First-principles data

With DFT-r2SCAN, we obtain for GaNbO$_4$ (P1) a formation enthalpy of -2.55 eV per atom. With DFT-PBEsol, we obtain for CdAlSbTe (R3m) a formation enthalpy of -0.24 eV per atom.